First-principles data

| compound | case | functional | remark | net spin magnetic moment in charge state +7 [Bohr magnetons] |
|---|---|---|---|---|
| substitutional carbon (C_O) with additional hydrogen near the a-SiO2/a-InGaZnO4 heterointerface | depth in a-InGaZnO4 = 6.4 Å, relative to interface 2 | DFT-HSE06 | one site in one model; its depth differs with its charge | 0.00 |